Computed values

At the HSE level, rhombohedral cadmium orthosilicate (Cd2SiO4) in R-3 shows a calculated minimum direct energy gap of 3.45 eV, a calculated band gap with SOC of 3.45 eV, a ρ of 4.87 g/cm3 and an E_compound − E_competing phases of 28 meV atom⁻¹.
At the r²SCAN level, Na4Zn3S5 in Pnma shows a formation energy per atom of -1.15 eV atom⁻¹.
According to r²SCAN, Heusler Cu2ZrAl in Fm-3m has a magnetic moment per atom of 0.00 μ_B/atom.
According to r²SCAN, orthorhombic Al5Sb3Te3 (100) in Pmm2 has an E_surf of 0.51 J/m^2.
According to r²SCAN, tetragonal Cu13Al3 (114) in P4/mmm has a work function of 4.86 eV.
At the r²SCAN, harmonic level, tetragonal ordered MgSe0.5S0.5 in P-4m2 shows a lowest Γ-point optical phonon frequency (r2SCAN, negative if imaginary) of 108 1/cm, a max. phonon frequency at q = 0 (r2SCAN, without NAC) of 332 1/cm, a r2SCAN frequency of the softest cell-doubling mode (imaginary shown as negative) of 61 1/cm, a r2SCAN most negative phonon frequency (0 if no imaginary modes) of 0 1/cm, a maximum phonon energy ħω_max (r²SCAN) of 394 1/cm and a ⟨ωph⟩ (r2SCAN) of 219 1/cm.
According to vdW-DF-cx, monoclinic Ba7LaRh3 in Cm has a magnetic moment per atom of 0.00 μ_B/atom.
At the r²SCAN+rVV10 level, rhombohedral TlHfSe2 (0001) in R-3m shows a work function of 2.72 eV.
According to r²SCAN, the (001) surface of PdCu4 in P42/m has an E_surf of 1.74 J/m^2.
According to r²SCAN+rVV10, monoclinic Ag2PbCdTe3S in Cm has a magnetic moment per atom of 0.00 μ_B/atom.
At the r²SCAN level, pseudobrookite Ga2TiO5 (001) shows an E_surf of 1.09 J/m^2.
At the r²SCAN level, orthorhombic In2VO5 (100) in Pnma shows an E_surf of 1.08 J/m^2.